{"formula": "Sc₃Zr₂N₄", "sg": "R3̄m, rhombohedral", "xc": "DFT (r2SCAN)", "volume per atom [Å3/atom]": 13.2}
{"formula": "Cd₂PI", "sg": "P4₁2₁2, tetragonal", "xc": "DFT (r2SCAN)", "volume per atom [Å3/atom]": 33.8}